Simulation summary

At the rev-vdW-DF2 level, NO on the (111) face of rhodium precovered by N,N′-dimethylacetamidinate at 2.5 per nm² (1.57 nm² cell, Me-amd: N,N'-dimethylacetamidinate) (remark: this method missed its lab check on clean surfaces; the clean surface's cell may differ in width) shows a change in adsorbate binding energy from the clean surface (positive = weakened, negative = strengthened) of -0.23 eV. At the GGA-PBEsol level, Ag randomly substituted for W in W (space group Im-3m) (6.0 defects per 100 lattice sites) shows an RMS atomic displacement from lattice sites of 0.04 Å and a maximum principal strain relative to the perfect crystal at equal volume, in any cell, ±2 percentage points of 0.1 %. According to r2SCAN+rVV10, octafluorocyclobutane adsorbed on aminated monoclinic HfO2(001), with 3.8 bridging NH2 and 3.8 bridging OH per nm² (adsorbed as the whole molecule, 0.95 per square nanometre) (remark: the surface is metastable, as it has a lower form) has a slab deformation energy of 0.01 eV, a molecular deformation energy on adsorption of 0.01 eV, an interaction term of the adsorption energy, with adsorbate and surface in their deformed geometries of -0.52 eV and a nonlocal correlation contribution to the adsorption energy (dispersion) of -0.35 eV. According to HSE, a N_C-N_C pair in diamond (C) (charge +1, spin 1/2, about D3d symmetry, nucleus: C with 4 C at 1.54 Å, 4.85 Å from the atom with the most spin, mean of 6 alike) has an A_iso(¹³C) of 1.52 MHz, an axial component b of the carbon-13 hyperfine tensor (A∥ = a + 2b) of 0.19 MHz, an atomic spin population (Voronoi partitioning) of 0.001 electrons and a net p-electron spin within the atom's projector augmented-wave sphere of 0.001 electrons. At the ωB97M-V/SMD//B3LYP-D4 level, F⁻ attack on BF2–OSi(OH)3 with B–O bond rupture in water (molecular model of borosilicate glass) (explicit solvation by 3 further H2O, 1 mol dm⁻³ etchant, by an associative mechanism) (remark: this method missed its lab check) shows a ΔG(INT) vs. separated reactants (adduct, 25 °C) of -48.5 kJ/mol. At the LAK on r2SCAN+rVV10 geometries level, 2H-MoTe2 (P63/mmc) with Br on 1.56% of the Te sites (4.1×10²⁰ cm⁻³) (bulk layered crystal, periodic array of neutral dopants, at the undoped r2SCAN+rVV10 lattice, site symmetry 3m, no spin-orbit coupling) (remark: the same calculation in HSE06 missed its lab check; another form is close in energy, and other methods may prefer it; the sampled k-points may miss some valleys) shows an optical effective mass of electrons m*_opt of 0.628 m_0 and an ωp (unscreened) of 0.944 eV. At the r2SCAN with a full core hole level, an O atom (neighbours Ga at 1.91 Å (which has 3 O), Zn at 1.94 Å (4 O), Zn at 2.11 Å (4 O), Zn at 2.13 Å (4 O); 2.37 Å from the defect) at an O vacancy (charge 0; the missing O was bonded to 2 Ga and 1 Zn; nearest metals Ga at 1.4 Å, Ga at 1.5 Å, Zn at 2.1 Å, Zn at 3.1 Å and Ga at 3.1 Å) in amorphous Ga-Zn-O with Ga:Zn = 2:1 (remark: such values missed their lab check; a learned potential made the glass) shows an O K-edge XANES onset shift (same atom, with defect minus without) of -0.39 eV and an E_centroid(with defect) − E_centroid(without defect) for the same atom's O K-edge absorption of 0.00 eV. At the harmonic transition-state theory on RPBE//rev-vdW-DF2 level, acac ligand detachment from Mo(acac)3* to give Mo(acac)2* + acac* on Mo(110) with O preadsorbed at 9.1 × 10¹⁴ atoms/cm² (1.75 nm² cell, acac: acetylacetonate) (remark: a lower path may have been missed; may be too fast, as any rise to the separated fragments isn't counted; the reactant is unbound in this method, so this means little) shows a base-10 logarithm of the forward reaction rate constant in s⁻¹ at 200 °C of 10.4, a base-10 logarithm of the forward reaction rate constant in s⁻¹ at 300 °C of 10.8 and a base-10 logarithm of the forward reaction rate constant in s⁻¹ at 400 °C of 11.1.